Calculated properties

When SrAu2Al3 intermetallic (P6/mmm) is calculated with r²SCAN+SOC, the DOS within ~0.4 eV of E_F is 0.324 states/eV per atom.